First-principles data

r²SCAN run on Hf solute at the Σ13 (431)/[-111] symmetrical tilt grain boundary of bcc Mo, Mo substitutional site, 1.7 Å off the boundary plane, 1 solute/1.01 nm² (remark: this method missed its lab check) finished: ΔE_seg (bulk Mo substitutional reference, negative = exothermic segregation) = 0.10 eV